First-principles data

We ran r²SCAN+rVV10 on a surface W atom (bonded to H and 10 W, and to C and Si of the adsorbate; 0.1 Å above the adsorbate-free surface's top heavy atom) beside reacted SiMe3(NHSiMe3) (split into C5H16NSi2 (on W) and CH3 (on W)) on bare W(110) (coverage 0.88 per nm²) (remark: other products may be lower) and found that its interatomic distance between bonded W and H atoms is 2.21 angstrom, its min. W-W bond distance is 2.73 angstrom, its length of the longest tungsten–tungsten bond is 3.23 angstrom, its r(W_surf–C_ads) is 2.51 angstrom and its r(W_surf–Si_ads) is 2.67 angstrom.